Computed values

Within HSE06+TS (on r2SCAN+rVV10's structures), TaNi2Te2 (space group #62) (scheme: MBD-FI, parts: layers) is found to have an E_exf (HSE06+TS) of 39.24 meV/Å².
Within r2SCAN+rVV10, NiCd4Zn3Sn8Sb16 (space group #82) is found to have a bulk modulus B_0 of 48 GPa.
Within hybrid DFT (HSE06), SbB3O6 (space group #5) is found to have a HSE06 bulk modulus of 56 GPa, a shear modulus (HSE06) of 37 GPa and an E (HSE06) of 90 GPa.
Within learned potential, on a structure that it relaxed and DFT didn't, the (20-1) surface of Sr2Pt2Al (space group C2/c) is found to have a hydrogen adsorption energy predicted by a machine-learning interatomic potential on a structure optimised by the potential rather than by DFT of -0.93 eV.
LiU3O8 (space group #38) was studied in hybrid DFT (HSE06), where its atomic volume equals 14.1 A^3/atom.
Hf3Be2B4 (space group #12) was studied in DFT (r2SCAN), where its modulus of rigidity equals 198 GPa and its tensile modulus equals 452 GPa.
Within DFT (r2SCAN), CaCu5 (space group #191) is found to have a ρ_calc of 6.73 g/cm^3, an energy above the lowest-energy combination of other phases of -31 meV/atom, a cohesive energy E_c of 3.71 eV/atom and a N(E_F) of 0.38 per eV per atom.
Hf5Te (space group C2/m) was studied in DFT (r2SCAN), where its E_f equals -0.15 eV/atom.
An isolated Si solute atom in InHf3N2 (space group #194) was studied in DFT-PBEsol, where its solution energy of Si on the N site equals 1.28 eV, its solution energy of Si on the N site at saturation equals 2.85 eV and its change in supercell volume on replacing one nitrogen atom with silicon equals 15.9 Å³.
S_{i} in MgCd3O4 (space group #215) was studied in the study of a defect (r2SCAN, against HSE06's band edges), where its E_f(defect) at E_F = (E_V + E_C)/2 for the most favorable chemical potentials equals 1.32 eV and its interstitial formation energy at mid-gap (elemental reference) equals 0.29 eV.
Within r2SCAN+rVV10, Ba2ZrO3 (space group #71) is found to have a modulus of rigidity of 45 GPa and a tensile modulus of 116 GPa.
Ba8Sr23MgO32 (space group #47) was studied in PBE0, where its net spin moment equals 0.00 μ_B/atom.
A (10-10)-oriented surface of BaPb3O4 (space group #190) was studied in DFT (r2SCAN), where its adsorption energy of H2O calculated with the r²SCAN functional equals -0.81 eV.
Within BEEF-vdW, on RPBE's structures, a (001)-oriented surface of parkerite-type Rh3Bi2S2 is found to have an energy of adsorption E_ad of hydrogen at the BEEF-vdW level of 0.46 eV, an energy of adsorption E_ad of sulfur at the BEEF-vdW level of 0.43 eV and a BEEF-vdW adsorption energy of H relative to that of S of 0.03 eV.
Ag2CdZn (space group #123) was studied in DFT (r2SCAN), where its modulus of rigidity equals 30 GPa and its tensile modulus equals 82 GPa.
Within DFT (r2SCAN), a (110)-oriented surface of maslovite (BiPtTe) is found to have a work function Φ of 4.78 eV.